Computed values

wurtzite-structure GaN containing 25 at.% strontium and 25 at.% titanium relative to total cations, stress-free, one quasi-random Ga24Sr12Ti12N48 cell / DFT-HSE06 (remark: not checked against measurements) / longitudinal acoustic velocity along c (open circuit): 6.43 km/s